Formula	System	Theory	Remark	Segregation energy from substitutional solution in bulk copper (negative when the solute is bound) [eV]
fcc Cu Σ19(331)[1-10] STGB containing a solute Ag atom	substituted for Cu where the boundary is most open, one solute atom per 1.11 nm² of grain boundary	r²SCAN	this method missed its lab check	-0.27